Calculated properties

tetragonal Ge1 Sc2 Si1 V2 (space group P4mm) by GGA-PBEsol -> DOS within ~0.4 eV of EF 0.829 states/eV per atom, spin polarization ratio near the Fermi energy 0.30 %, largest single-site spin moment (m_max) 0.157 Bohr magnetons
Fe2NiAs (space group I4/mmm), P substituting for As, 1 in 9 by GGA-PBEsol -> DOS within ~0.4 eV of EF 0.891 states/eV per atom, spin polarization ratio near the Fermi energy -39.16 %, M_tot per cell 45.11 Bohr magnetons, largest single-site spin moment (m_max) 2.334 Bohr magnetons
rocksalt zirconium(IV) carbide (space group Fm3̄m) by SCAN+rVV10 -> DOS within ~0.4 eV of EF 0.138 states/eV per atom
hexagonal In2 Pt1 Y6 (space group P6̄2m), neutral O interstitial, 27-atom cell by HISS -> DOS within ~0.4 eV of EF 0.776 states/eV per atom
Ti3Fe (space group Cmcm) by r2SCAN+rVV10 -> DOS within ~0.4 eV of EF 1.208 states/eV per atom
orthorhombic Ge3 Hf3 Ti1 Zr2 (space group Amm2) by SG4 -> DOS within ~0.4 eV of EF 0.652 states/eV per atom
hexagonal Co4 Cu1 Ni1 (space group P6̄), neutral antisite Co on the Ni sublattice, 36-atom cell by GGA-PBEsol -> DOS within ~0.4 eV of EF 1.004 states/eV per atom, spin polarization ratio near the Fermi energy -64.96 %, M_tot per cell 43.19 Bohr magnetons, largest single-site spin moment (m_max) 1.677 Bohr magnetons
orthorhombic Au1 Ca4 Ga3 (space group Pmm2), neutral Ca vacancy (next to 4 Au and 3 Ga), 32-atom cell by GGA-PBEsol -> DOS within ~0.4 eV of EF 0.578 states/eV per atom
tetragonal Ag1 Pd9 Pt2 (space group P4/mmm), neutral O interstitial, 24-atom cell by LDA -> DOS within ~0.4 eV of EF 1.429 states/eV per atom
Ti2Ag (space group I4/mmm) by HSE -> DOS within ~0.4 eV of EF 0.435 states/eV per atom
tetragonal Co2 Gd1 Ge2 (space group I4/mmm), neutral Co vacancy, 30-atom cell by GGA-PBEsol -> DOS within ~0.4 eV of EF 0.718 states/eV per atom, M_tot per cell 0.000 Bohr magnetons, largest single-site spin moment (m_max) 7.021 Bohr magnetons
cubic Ru2 W1 Zn1 (space group Fm3̄m), neutral antisite Zn on the W sublattice, 32-atom cell by HSE -> DOS within ~0.4 eV of EF 0.270 states/eV per atom